First-principles data

With HSE, we obtain for hexagonal Co$_3$NiCu$_2$ (P-6m2, #187) (remark: doubtful: the cells may be in different spin or electronic states, so their differences needn't come from the stated change) a near-Fermi-level density of states (DOS, window half-width ≈ 0.2 eV) of 0.397 states/eV per atom and a near-E$_F$ spin polarization of -46.09 %.
With r²SCAN, we obtain for a (001)-oriented film of ScPdIn$_2$ (about 11 Å thick (on the ordered crystal's own axes), with Al for the outermost In) a near-Fermi-level density of states (DOS, window half-width ≈ 0.2 eV) of 0.627 states/eV per atom.